Computed values

| Formula | Space group | Method | Remark | Energy relative to the P3m1 ordering with 67% unlike pairs [meV atom⁻¹] |
|---|---|---|---|---|
| PtHgIn | R3m | PET-MAD-S 1.6 (machine-learned potential) | doubtful | -4.626 |